DFT results

Al₄TeSe₂S (#156), Se-site Bi (site 2 of 2), 1 out of 8 | PBEsol+D3 (remark: doubtful: it includes the strain energy of another functional's geometry) | energy of substitution: 2.84 eV
TiMoAl₆ (#12), Al-site Zn (next to 8 Al, 3 Mo and 1 Ti), 1 out of 18 | DFT (r2SCAN) | energy of substitution: 0.26 eV
BaSrPd₄As₄ (#12), As-site Sb (site 1 of 2), 1 out of 12 | DFT (PBE) | energy of substitution: 0.03 eV
B₂AlAsSb₂ (#156), Sb-site Bi (4-fold site), 1 out of 8 | MACE-MPA-0 (machine-learned potential) | energy of substitution: 0.74 eV